First-principles data

Crystal & Space group & Case & Method & Remark & Result & expt. \\
\hline
Mo5Si3 & I4/mcm & on the lattice of Mo5Ge3 & DFT (LDA) & - & computed bandgap 0.0 eV & unstrained Mo5Si3 (I4/mcm): band gap 0 eV (metallic, no gap) \\
Ge₄Si₅Sn & R3m, no. 160 & (0001) in-plane biaxial strain of -0.8% & DFT-PBE & - & volume 23 Å3/atom & - \\
MgPbS₂ & R3̄m, no. 166 & - & DFT (LDA) & without LO-TO splitting & maximum zone-center phonon frequency (no LO-TO splitting) 268 cm^-1 & - \\
β-quartz O₂Si & - & - & non-SCC DFTB (tight binding) & - & energy per atom referenced to the C2/c structure -3.31 meV atom⁻¹ & - \\
Cu₂LaSb₄Y & P4mm, no. 99 & - & SevenNet-l3i5 (machine-learned potential) & - & min. optical phonon freq. at Γ (imag. as negative) 36.70 cm^-1 & - \\
Ba₂O₆ScTa & P4/mmm, no. 123 & P4/mmm atomic arrangement with 67% mixed pairs & r2SCAN+rVV10 & doubtful: it includes the strain energy of another functional's geometry & enthalpy of formation -3.6 eV/atom & - \\
GaO₄P & I4̄, no. 82 & - & PBE+D3 & - & electron band mass 0.57 m_0 & - \\
BiPb2TaO6 & Fm-3m & - & DFT-PBE & - & electron band mass 0.34 m_0 & - \\